crystal & space group & system & functional & remark & result \\
\hline
α-quartz-type gallium(III) arsenate & - & Cr substitutional on Ga & hybrid DFT (HSE06) & - & trap level E$_t$ − E$_v$ (+2/+1) 0.48 eV; trap depth E$_c$ − E$_t$ (+2/+1) 4.93 eV; trap level E$_t$ − E$_v$ (+1/0) 2.69 eV; trap depth E$_c$ − E$_t$ (+1/0) 2.71 eV; trap level E$_t$ − E$_v$ (0/-1) 5.10 eV; trap depth E$_c$ − E$_t$ (0/-1) 0.30 eV \\
YBiO$_4$(111) slab & P2/c, #13 & top layer half a layer of O, then O, half a layer of O and O, from the bulk band edges & DFT (r2SCAN) & - & ionization potential (IP) 7.05 eV \\
NaLi$_3$SiO$_4$ & I4$_1$/a, #88 & Li monovacancy, site 16f at 0.0 0.39 0.32 & r2SCAN with HSE06 band edges & further charges may be stable & no. of unpaired e⁻ (charge 0) 1; no. of unpaired e⁻ (charge -1) 0.00 \\
Ag$_2$ZnI$_4$ (silver zinc iodide) & Pmn2$_1$, #31 & (110) facet, top layer Zn, then I & r2SCAN+rVV10 & - & mean in-plane tensile surface stress 0.2 N/m \\
CoIr$_3$(001) slab & C2/m, #12 & top layer half a layer of Co, then Ir & DFT (r2SCAN) & - & E$_{surf}$ 2.94 J/m² \\
Ba$_2$ZrF$_8$(001) slab & Pnma, #62 & top layer 2 F, then F & DFT (r2SCAN) & - & E$_{surf}$ 0.55 J/m² \\
MgCd$_2$Te$_3$ & Cc, #9 & Li substitutional on Cd, site 4a at 0.0 0.42 0.0, in the growth that favours it most & r2SCAN+rVV10 with HSE06 band edges & - & formation energy (E$_F$ = E$_g$/2) 0.22 eV \\
Li2WBr6 & R-3 & - & r2SCAN+U+rVV10 & - & calculated bandgap energy 1.20 eV \\
baddeleyite-type hafnium(IV) oxide & - & Ba substitutional on Hf next to a Ta substitutional on Hf & hybrid DFT (HSE06) & the host may rearrange around Ba_Hf–Ta_Hf(+1) & metastable trap level E$_t$ − E$_v$ (+1/0) 1.44 eV; metastable trap depth E$_c$ − E$_t$ (+1/0) 4.24 eV \\
Ag$_6$Mo$_{10}$O$_{33}$ & P$\bar{1}$, #2 & O monovacancy, site 2i at 0.11 0.67 0.02 & r2SCAN with HSE06 band edges & further charges may be stable & 0–0 transition energy for hole capture starting from charge state +1 2.11 eV; relaxation energy for hole capture in charge state +1 0.62 eV; mean phonon energy of the q → q + 1 hole-capture transition with q = +1 65 meV; classical barrier for nonradiative hole capture in charge state +1 0.90 eV; vertical emission energy for radiative hole capture by the +1 state 1.49 eV; PL FWHM (300 K, hole capture, initial charge +1) 0.51 eV \\
Cs$_2$O$_2$ (caesium peroxide) & Immm, #71 & S substitutional on O, in the growth that favours it most & r2SCAN+rVV10 with HSE06 band edges & further charges may be stable & formation energy (E$_F$ = E$_g$/2) 6.17 eV \\
ZnFeIrO$_6$(10$\bar{1}$2) slab & P$\bar{3}$1c, #163 & top layer O, then 2 O, O and FeIr & DFT (r2SCAN) & - & local magnetic moment of the topmost Fe atoms 2.72 μB; local magnetic moment of the topmost Ir atoms 0.47 μB \\
LuRu3O9 & P21/m & (001) surface, ending in 2 O over 2 O and Ru2O and, on the other side, ending in O over 2 Ru & DFT (r2SCAN) & - & mean surface energy γ 1.16 J/m²; mean direction-averaged surface stress (tensile positive) 1.0 N/m \\
nickelblödite (Na$_2$Ni(SO$_4$)$_2$·4H$_2$O) & - & (011) facet, top layer half a layer of O, then half a layer of O, half a layer of O and Na, from the bulk band edges & r2SCAN+U & - & ionization potential (IP) 7.66 eV \\
Hf$_{0.5}$Y$_{0.5}$IrGe & Pnma, #62 & random solid solution & DFT (r2SCAN) & - & mixing enthalpy 20.8 meV atom⁻¹; alloy interaction parameter 0.250 eV per shared site; density ρ 12.59 g/cc; unit-cell volume increase over the Vegard value 0.0 % \\
KNaThF$_6$(01$\bar{1}$1) slab & P$\bar{3}$, #147 & top layer F, then KF$_2$ & DFT (r2SCAN) & - & occupied surface-state level above the bulk VBM 0.40 eV; mean in-plane tensile surface stress 0.1 N/m \\
alpha-Al2O3 & R-3c & La on Al's site next to a vacancy of Al & hybrid DFT (HSE06) & La_Al–v_Al(-3) may not be converged; La_Al–v_Al can rearrange into a lower defect; v_Al can rearrange into a lower defect & association energy (La$_{\mathrm{Al}}^{×}$ + V$_{\mathrm{Al}}$′′′ -> (La$_{\mathrm{Al}}$-V$_{\mathrm{Al}}$)′′′, positive = bound) 0.76 eV \\
Pd$_2$B(110) slab & Pnnm, #58 & top layer Pd, then Pd and 2 B & DFT (r2SCAN) & - & vertical relaxation of surface palladium (negative towards the centre of the slab) -0.12 Å \\
FePd$_2$Se$_2$ & Ibam, #72 & neutral Se monovacancy, Se-rich & DFT (r2SCAN) & - & formation energy E$_f$ 1.89 eV \\
β-Ga2Se3 & Cc & Si on Ga's site, site 4a at 0 0.09 0, in the growth that favours it most & r2SCAN with HSE06 band edges & further charges may be stable & defect formation energy of the +1 charge state for E$_F$ at the valence band edge -0.44 eV; defect formation energy of the -1 charge state for E$_F$ at the valence band edge 3.13 eV \\
Cd$_2$OS(30$\bar{1}$) slab & Cm, #8 & top layer CdOS (out of CdO$_2$S$_2$), then Cd, from the bulk band edges & DFT (r2SCAN) & - & ionization potential (IP) 6.22 eV \\
ZnIn2Te3Se & P1 & In vacancy, site 1a at 0.48 0.52 1.0, in the growth that favours it most & r2SCAN+rVV10 with HSE06 band edges & - & defect formation energy of the -3 charge state for E$_F$ at the valence band edge 4.98 eV \\
YWN3 & Ama2 & (010) surface, ending in N over W & DFT (r2SCAN) & - & E$_{surf}$ 0.75 J/m² \\
Sr$_2$PdAuIn$_4$(001) slab & Amm2, #38 & top layer half a layer of Sr, then Sr, 2 In and Pd and, on the other side, top layer half a layer of Sr, then 2 In and Au & DFT (r2SCAN) & - & mean surface energy γ 0.74 J/m²; mean direction-averaged surface stress (tensile positive) 0.3 N/m \\
Ca$_2$VO$_4$(010) slab & Pbam, #55 & top layer CaO, then O & r2SCAN+U & - & vertical relaxation of surface calcium (negative towards the centre of the slab) -0.24 Å; vertical relaxation of surface oxygen (negative towards the centre of the slab) -0.05 Å \\
Al$_2$BiSb & I$\bar{4}$2d, #122 & O substitutional on Sb, in the growth that favours it most & r2SCAN+rVV10 with HSE06 band edges & - & defect formation energy of the +1 charge state for E$_F$ at the valence band edge 2.93 eV; defect formation energy of the 0 charge state for E$_F$ at the valence band edge 3.47 eV; defect formation energy of the -1 charge state for E$_F$ at the valence band edge 3.76 eV; defect formation energy of the -2 charge state for E$_F$ at the valence band edge 5.12 eV; defect formation energy of the -3 charge state for E$_F$ at the valence band edge 6.56 eV \\
Mg2OS & Pmmn & (001) surface, ending in MgS over O, from the bulk band edges & DFT (r2SCAN) & - & ionization potential (IP) 5.52 eV \\
Sn$_2$As$_2$Te$_5$ & P$\bar{3}$m1, #164 & Te monovacancy, site 2d at 1/3 2/3 0.42 & hybrid DFT (HSE06) & further charges may be stable & trap level E$_t$ − E$_v$ (+2/0) 0.15 eV; trap depth E$_c$ − E$_t$ (+2/0) 0.15 eV \\
GaSb (gallium(III) antimonide) & - & He interstitial migration, neutral charge state & hybrid DFT (HSE06) & - & migration barrier in all three dimensions 0.55 eV \\
layered perovskite Rb$_2$MgF$_4$(116) slab & - & top layer RbF, then half a layer of F and Mg, from the bulk band edges & hybrid DFT (HSE06) & - & ionization potential (IP) 8.13 eV \\
zinc-blende ZnS & - & V$_{\mathrm{S}}$-mediated N$_{\mathrm{S}}$ diffusion, 1+ charge state & DFT (r2SCAN) & - & migration barrier in all three dimensions 2.84 eV; highest solute-jump saddle-point energy E$_{sp}$ 2.84 eV \\
Y$_5$Rh$_4$Ir(110) slab & P4/mmm, #123 & top layer Y$_5$Rh$_4$Ir, then Y$_5$Rh$_4$Ir & DFT (r2SCAN) & - & E$_{surf}$ 1.43 J/m² \\